At the r2SCAN level, a hydrogen-for-oxygen substitution (H_{O}) in c-In2O3 (in the q = +1 charge state) shows a d(H–In) to the closest In atom of 2.06 angstrom, an interatomic distance r_H–In (2nd nearest In) of 2.17 angstrom, a separation between hydrogen and its 3rd closest neighbouring indium atom of 2.46 angstrom and a H–In distance (4th nearest In atom) of 2.51 angstrom.